Simulation summary

* third intermediate in the aqueous cleavage of the Si-O bond of SiF-O at a corner of the cube Si8O12, whose other corners bear H (a cluster model of SiO2) by HF2⁻, 3 further explicit waters, etchant at 1 mol/L, associative path; at this point: adduct: B3LYP-D4/C-PCM Si-O distance (bond to the leaving group) 1.994 Å